Calculated properties

crystal & symmetry & method & result & expt. \\
\hline
mercuric sulfate & Cmcm, #63 & r²SCAN+rVV10 & ρ 6.16 g cm⁻³; energy above the lowest-energy combination of other phases 29 meV atom⁻¹; cohesive energy 3.70 eV/atom & HgSO4 (Pmn21): density = 6.47 g/cm³ \\
GaAlWO$_6$ & P312, #149 & r²SCAN+rVV10 & ρ 7.25 g cm⁻³; energy above the lowest-energy combination of other phases 32 meV atom⁻¹; cohesive energy 6.12 eV/atom & - \\
PbZn4Sn3O12 & R3 & r²SCAN+rVV10 & ρ 7.41 g cm⁻³; energy above the lowest-energy combination of other phases 23 meV atom⁻¹; cohesive energy 4.40 eV/atom & - \\
Na$_2$BiTaO$_6$ & R3, #146 & r²SCAN+rVV10 & ρ 7.20 g cm⁻³; energy above the lowest-energy combination of other phases 37 meV atom⁻¹; cohesive energy 5.12 eV/atom & - \\
cubic barium zirconate & - & r²SCAN+rVV10 & ρ 6.23 g cm⁻³; energy above the lowest-energy combination of other phases -54 meV atom⁻¹; cohesive energy 7.02 eV/atom & density = 6.26 g/cm³ (cubic, theoretical (X-ray) density) \\
CsSrPd$_3$Sb$_3$ & Pmmm, #47 & r²SCAN+rVV10 & ρ 6.85 g cm⁻³; energy above the lowest-energy combination of other phases 110 meV atom⁻¹; cohesive energy 3.69 eV/atom; density of states at the Fermi energy 0.51 per eV per atom & - \\
ThCoGe$_3$ & I4mm, #107 & r2SCAN meta-GGA & ρ 9.30 g cm⁻³; energy above the lowest-energy combination of other phases 13 meV atom⁻¹; cohesive energy 4.96 eV/atom; density of states at the Fermi energy 0.30 per eV per atom & - \\
Ta$_2$NbCl$_7$ & I4/m, #87 & r²SCAN+rVV10 & ρ 5.26 g cm⁻³; energy above the lowest-energy combination of other phases 76 meV atom⁻¹; cohesive energy 4.76 eV/atom & - \\
DyRhBi & P-62m & r2SCAN meta-GGA & ρ 11.91 g cm⁻³; energy above the lowest-energy combination of other phases -29 meV atom⁻¹; density of states at the Fermi energy 0.50 per eV per atom & - \\
Na$_2$MgZnH$_6$ & P2$_1$/c, #14 & r2SCAN meta-GGA & ρ 2.30 g cm⁻³; cohesive energy 2.11 eV/atom & - \\
Th$_2$NiC$_2$ & I4/mmm, #139 & r²SCAN+rVV10 & ρ 10.50 g cm⁻³; energy above the lowest-energy combination of other phases -58 meV atom⁻¹; cohesive energy 7.08 eV/atom; density of states at the Fermi energy 0.27 per eV per atom & - \\
Na$_3$ZnAlO$_4$ & I222, #23 & r2SCAN meta-GGA & ρ 2.90 g cm⁻³; cohesive energy 4.21 eV/atom & - \\
Cd2GeO4 & Cmcm & r²SCAN+rVV10 & ρ 6.50 g cm⁻³; cohesive energy 4.17 eV/atom & Cd2GeO4 (olivine, Pnma): density = 6.4 g/cm³ (direct density measurement) \\
C15 CaAl$_2$ & Fd$\bar{3}$m, #227 & DFT (PBE) & ρ 2.43 g cm⁻³; energy above the lowest-energy combination of other phases -31 meV atom⁻¹; cohesive energy 3.25 eV/atom; density of states at the Fermi energy 0.45 per eV per atom & density = 2.405 g/cm³ (X-ray density) \\
TlYTe$_4$ & P4/nbm, #125 & r²SCAN+rVV10 & ρ 6.76 g cm⁻³; energy above the lowest-energy combination of other phases 8 meV atom⁻¹; cohesive energy 3.61 eV/atom & - \\
CoTiS2 & P-3m1 & r2SCAN meta-GGA & ρ 4.49 g cm⁻³; energy above the lowest-energy combination of other phases 144 meV atom⁻¹; cohesive energy 4.86 eV/atom; density of states at the Fermi energy 0.30 per eV per atom & - \\
lithium hexafluoroarsenate & R$\bar{3}$, #148 & r²SCAN+rVV10 & ρ 3.70 g cm⁻³; energy above the lowest-energy combination of other phases -141 meV atom⁻¹; cohesive energy 3.88 eV/atom & - \\
CaCo$_3$ & R$\bar{3}$m, #166 & r2SCAN meta-GGA & ρ 6.05 g cm⁻³; energy above the lowest-energy combination of other phases 121 meV atom⁻¹; cohesive energy 3.94 eV/atom; density of states at the Fermi energy 0.54 per eV per atom & - \\
melilite-type Ca$_2$ZnGe$_2$O$_7$ & - & r²SCAN+rVV10 & ρ 4.15 g cm⁻³; energy above the lowest-energy combination of other phases 43 meV atom⁻¹; cohesive energy 5.25 eV/atom & - \\
L12 Pt$_3$Al & - & DFT (PBE) & ρ 16.89 g cm⁻³; energy above the lowest-energy combination of other phases 16 meV atom⁻¹; cohesive energy 5.69 eV/atom; density of states at the Fermi energy 0.75 per eV per atom & Pt3Al (phase not stated): density = 17.453 g/cm³ (X-ray) \\
thulium dihydride & Fm$\bar{3}$m, #225 & r2SCAN meta-GGA & ρ 8.78 g cm⁻³; density of states at the Fermi energy 0.191 per eV per atom & density = 8.61 g/cm³ (fluorite) \\
Ba$_2$CuO$_4$ & I4/mmm, #139 & r2SCAN meta-GGA & ρ 6.44 g cm⁻³; energy above the lowest-energy combination of other phases 64 meV atom⁻¹; cohesive energy 4.69 eV/atom; density of states at the Fermi energy 0.34 per eV per atom & - \\
TiMoS & P4/nmm, #129 & r2SCAN meta-GGA & ρ 5.91 g cm⁻³; cohesive energy 5.42 eV/atom; density of states at the Fermi energy 0.432 per eV per atom & - \\
AlTe$_2$ & C2/m, #12 & r²SCAN+rVV10 & ρ 4.92 g cm⁻³; energy above the lowest-energy combination of other phases 126 meV atom⁻¹; cohesive energy 3.23 eV/atom & - \\
PbSnO4 & P2/c & r²SCAN+rVV10 & ρ 8.53 g cm⁻³; energy above the lowest-energy combination of other phases 13 meV atom⁻¹; cohesive energy 4.47 eV/atom & - \\
La$_2$C$_2$Cl & C2/c, #15 & r²SCAN+rVV10 & ρ 5.41 g cm⁻³; energy above the lowest-energy combination of other phases -52 meV atom⁻¹; cohesive energy 6.22 eV/atom; density of states at the Fermi energy 0.26 per eV per atom & - \\
CaLaCu$_4$ & P6/mmm, #191 & r2SCAN meta-GGA & ρ 5.97 g cm⁻³; energy above the lowest-energy combination of other phases 27 meV atom⁻¹; cohesive energy 3.72 eV/atom; density of states at the Fermi energy 0.60 per eV per atom & - \\
BaLaGe & Pnma, #62 & r2SCAN meta-GGA & ρ 5.62 g cm⁻³; energy above the lowest-energy combination of other phases 55 meV atom⁻¹; cohesive energy 3.96 eV/atom; density of states at the Fermi energy 0.41 per eV per atom & - \\
Pb$_3$BiF$_9$ & Pm$\bar{3}$m, #221 & r2SCAN meta-GGA & ρ 8.19 g cm⁻³; energy above the lowest-energy combination of other phases 44 meV atom⁻¹; cohesive energy 3.98 eV/atom & - \\
Cd$_2$PI & I$\bar{4}$2d, #122 & r²SCAN+rVV10 & ρ 5.03 g cm⁻³; energy above the lowest-energy combination of other phases 9 meV atom⁻¹; cohesive energy 2.26 eV/atom & - \\
Sr2Pt2Cd & Immm & DFT (PBE) & ρ 8.83 g cm⁻³; energy above the lowest-energy combination of other phases -9 meV atom⁻¹; cohesive energy 3.75 eV/atom; density of states at the Fermi energy 0.47 per eV per atom & - \\
TiW$_2$B$_4$ & Immm, #71 & r2SCAN meta-GGA & ρ 11.41 g cm⁻³; energy above the lowest-energy combination of other phases 8 meV atom⁻¹; cohesive energy 7.17 eV/atom; density of states at the Fermi energy 0.30 per eV per atom & - \\